First-principles data

Q: What does r2SCAN+rVV10 give for Pt substituting for Sn in Cu2ZnSnSe4 (I-42m) (1 in 4)?
A: The ΔE_sub is 1.73 eV.

Q: What does PET-OMAD-S (machine-learned potential) give for Ga substituting for Al in Ti3Al (Pm-3n) (1 in 8)?
A: The ΔE_sub is -0.45 eV.

Task: estimate the rev-vdW-DF2 result for a magnesium substitutional on niobium in A15 triniobium aluminide (site fraction 1/24) (remark: doubtful: it includes the strain energy of another functional's geometry).
Answer: ΔE_sub 0.47 eV

Q: What does r2SCAN give for Cd substituting for Au in YAu4 (C2/m) (1 in 24)?
A: The ΔE_sub is 0.16 eV.

Q: What does r2SCAN give for O substituting for N (next to 3 Ta and 3 Ti) in Ti3TaAl2N2 (P3m1) (1 in 8)?
A: The ΔE_sub is -0.68 eV.

Task: estimate the AM05 result for a selenium substitutional on sulfur (site 3 of 3) in S5 Te1 Zn6 (R3, rhombohedral) (site fraction 1/20) (remark: doubtful: it includes the strain energy of another functional's geometry).
Answer: ΔE_sub 0.21 eV

Task: estimate the MACE-MPA-0 (machine-learned potential) result for S substituting for Te (3-fold site) in GeBi2Te4 (R-3m) (1 in 16) (remark: doubtful: it includes the strain energy of another functional's geometry).
Answer: ΔE_sub 0.04 eV

Q: What does AM05 give for a cadmium substitutional on bismuth in Bi1 In1 Pt5 (P4/mmm, tetragonal) (site fraction 1/4) (remark: doubtful: it includes the strain energy of another functional's geometry)?
A: The ΔE_sub is 0.37 eV.

Q: What does PBEsol give for a tin substitutional on silicon in iron monosilicide (Pm-3m, cubic) (site fraction 1/16)?
A: The ΔE_sub is 3.07 eV.

Task: estimate the SOGGA result for a bismuth substitutional on antimony in Cs1 Na1 Sb1 (I4/mmm, tetragonal) (site fraction 1/10) (remark: doubtful: it includes the strain energy of another functional's geometry).
Answer: ΔE_sub 0.11 eV

Task: estimate the PET-OMat-S (machine-learned potential) result for W substituting for Cr in beta-Cr2N (P-31m) (1 in 18).
Answer: ΔE_sub 0.76 eV

Task: estimate the r2SCAN result for a phosphorus substitutional on silicon (site 7 of 7) in Ge1 Si13 (Cm, monoclinic) (site fraction 1/65).
Answer: ΔE_sub 0.36 eV

Task: estimate the PBEsol result for a sulfur substitutional on selenium in Cu2 Mg1 Se4 Sn1 (P-42m, tetragonal) (site fraction 1/16).
Answer: ΔE_sub -0.27 eV

Q: What does MACE-MPA-0 (machine-learned potential) give for a lead substitutional on aluminum in Al2 P2 Sr1 (P63/mmc, hexagonal) (site fraction 1/12)?
A: The ΔE_sub is 1.17 eV.

Task: estimate the HSE06 result for a sulfur substitutional on oxygen (next to 3 Ni) in Ni3 O7 Zn1 (R-3, rhombohedral) (site fraction 1/28).
Answer: ΔE_sub 1.29 eV

Task: estimate the r2SCAN result for Pb substituting for Hg in cinnabar-type HgSe (P3221) (1 in 12) (remark: doubtful: it includes the strain energy of another functional's geometry).
Answer: ΔE_sub -0.41 eV

Task: estimate the r2SCAN result for an iridium substitutional on rhodium in Cr1 Rh2 Se4 (P-1, triclinic) (site fraction 1/8).
Answer: ΔE_sub 0.61 eV

Task: estimate the PBEsol result for a cadmium substitutional on yttrium in yttrium hexaboride (Pm-3m, cubic) (site fraction 1/8).
Answer: ΔE_sub 4.77 eV

Task: estimate the r2SCAN result for a phosphorus substitutional on selenium (site 3 of 4) in Cd2 Hg1 Se2 Te1 (Cm, monoclinic) (site fraction 1/12).
Answer: ΔE_sub 1.88 eV

Q: What does PBEsol give for a niobium substitutional on tin in As1 Be1 P1 Sn1 (I212121, orthorhombic) (site fraction 1/8)?
A: The ΔE_sub is 1.27 eV.

Task: estimate the HSE06 result for a tin substitutional on gallium (site 2 of 2) in D022 HfGa3 (site fraction 1/27).
Answer: ΔE_sub 0.34 eV

Task: estimate the rVV10 result for a niobium substitutional on tungsten (site 3 of 3) in Mo1 S2 Te6 W3 (Pmm2, orthorhombic) (site fraction 1/6).
Answer: ΔE_sub -1.01 eV

Q: What does rev-vdW-DF2 give for a germanium substitutional on aluminum in Al1 Ir3 V2 (P4/mmm, tetragonal) (site fraction 1/4) (remark: doubtful: it includes the strain energy of another functional's geometry)?
A: The ΔE_sub is 1.87 eV.

Task: estimate the HSE06 result for a cobalt substitutional on lithium (site 1 of 2) in Be1 Li2 Si1 Te4 (I-4, tetragonal) (site fraction 1/8) (remark: doubtful: it includes the strain energy of another functional's geometry).
Answer: ΔE_sub 1.73 eV

Q: What does PET-OMAD-S (machine-learned potential) give for a scandium substitutional on zirconium in Cu1 Ga1 Zr1 (F-43m, cubic) (site fraction 1/8)?
A: The ΔE_sub is -0.03 eV.

Task: estimate the TM result for an antimony substitutional on vanadium (site 1 of 2) in S8 Ta1 V2 W1 (Pmm2, orthorhombic) (site fraction 1/4) (remark: doubtful: it includes the strain energy of another functional's geometry).
Answer: ΔE_sub 4.28 eV

Q: What does PET-OMat-S (machine-learned potential) give for In substituting for B in CuBO2 (I-42d) (1 in 10)?
A: The ΔE_sub is 2.93 eV.

Q: What does PBEsol give for a tin substitutional on indium (site 2 of 2) in Al1 In3 Y12 (P4/mmm, tetragonal) (site fraction 1/6)?
A: The ΔE_sub is -0.69 eV.

Q: What does HSE06 give for Zn substituting for Cd (site 2 of 3) in Cd5HgO6 (C2/m) (1 in 15) (remark: doubtful: it includes the strain energy of another functional's geometry)?
A: The ΔE_sub is -0.30 eV.

Q: What does r2SCAN give for a lithium substitutional in rhombohedral graphite (carbon) (R-3m, rhombohedral) (site fraction 1/64) (remark: doubtful: it includes the strain energy of another functional's geometry)?
A: The ΔE_sub is 6.54 eV.

Task: estimate the r2SCAN result for Ni substituting for Pd in MgSc4PdCu2 (R-3m) (1 in 4).
Answer: ΔE_sub 0.89 eV

Task: estimate the r2SCAN+D3(BJ)-ATM result for a silicon substitutional on phosphorus (next to 3 Nb and 3 Ta) in As3 Nb4 P3 Ta2 (C2, monoclinic) (site fraction 1/9).
Answer: ΔE_sub 1.63 eV